When substitutional Cl on the O site in amorphous In-Zn-O (In:Zn = 1:3) is calculated with r²SCAN (remark: a learned potential made the glass; not checked against measurements; some of the neutral vacancies are shallow in r2SCAN, and may ionise in a larger cell), the standard deviation over sites of the Fermi level, counted upwards from the conduction band minimum, at which the ion takes two electrons and parts into a neutral O vacancy and a distant ion (charge +1) is 0.26 eV.